Q: What does r2SCAN+rVV10 give for CdTl2C6Se2 (space group P63mc, #186)?
A: The B0 is 60 GPa.

Task: estimate the r²SCAN result for BaMg2FeH8 (space group P-3m1, #164).
Answer: B0 56 GPa

Q: What does r²SCAN give for Mg2BN2F (space group Imm2, #44)?
A: The B0 is 72 GPa.

Q: What does r²SCAN give for LuCo2Ge2 (space group I4/mmm, #139)?
A: The B0 is 148 GPa.

Task: estimate the r²SCAN result for Co3Ni7Si2 (space group P-3m1, #164).
Answer: B0 228 GPa

Task: estimate the r²SCAN result for SrYb (space group Fd-3m).
Answer: B0 15 GPa

Task: estimate the GGA-PBE result for TaBeB (space group P-6m2).
Answer: B0 244 GPa

Task: estimate the r²SCAN result for TaW7H (space group Pmm2, #25).
Answer: B0 303 GPa

Q: What does GGA-PBE give for YIr2Ga2 (space group P4/nmm, #129)?
A: The B0 is 141 GPa.

Task: estimate the r2SCAN+rVV10 result for BeAuF5 (space group C2/c, #15).
Answer: B0 56 GPa

Task: estimate the r²SCAN result for Li6CCl2 (space group Immm).
Answer: B0 29 GPa

Q: What does GGA-PBE give for cubic Laves phase ZrIr2?
A: The B0 is 248 GPa.

Task: estimate the r2SCAN+rVV10 result for Eu2TaO2N2 (space group I4/mmm).
Answer: B0 177 GPa

Task: estimate the r²SCAN result for EuMgGa (space group Pnma, #62).
Answer: B0 40 GPa

Task: estimate the r2SCAN+rVV10 result for Ag17Te2 (space group P-1, #2).
Answer: B0 80 GPa

Task: estimate the r²SCAN result for Zr2Al3C4 (space group P3m1, #156).
Answer: B0 198 GPa
Experimentally, Zr2Al3C4 (P63mc) has a bulk modulus of 195 GPa (ceramic).

Task: estimate the r2SCAN+rVV10 result for platinum(IV) fluoride (PtF4) (space group Cmce, #64).
Answer: B0 55 GPa

Q: What does r2SCAN+rVV10 give for Rb3Cu4Br12 (space group Im-3m)?
A: The B0 is 39 GPa.

Q: What does r²SCAN give for KFe2S3 (space group Cmcm)?
A: The B0 is 21 GPa.

Task: estimate the r²SCAN result for MgRh2In (space group Fm-3m, #225).
Answer: B0 155 GPa

Task: estimate the r²SCAN result for GdNi5H3 (space group P31m, #157).
Answer: B0 143 GPa

Q: What does r²SCAN give for LiPtAl2 (space group Fm-3m, #225)?
A: The B0 is 137 GPa.

Task: estimate the GGA-PBE result for diyttrium triselenide (Y2Se3) (space group Fddd, #70).
Answer: B0 40 GPa

Q: What does r²SCAN give for GdAl3 (space group Pm-3m)?
A: The B0 is 80 GPa.